DFT results

We ran r²SCAN on Mo at the Σ3(111)[11̄0] coherent twin boundary in fcc Cu (substituting for Cu, 3.01 solute atoms per nm²) (remark: the solute's site lies off the boundary plane) and found that its shortest Mo-Cu contact is 2.53 Å, its Bader charge q_B of the Mo impurity is 0.53 e and its dilation normal to the GB plane relative to the clean GB is 0.10 Å.